Calculated properties

| Formula | Symmetry | Case | Method | Energy of substitution [eV] |
|---|---|---|---|---|
| BaAg2SiSTe3 | Cm | Ge substituting for Si, 1 in 4 | r²SCAN | 0.43 |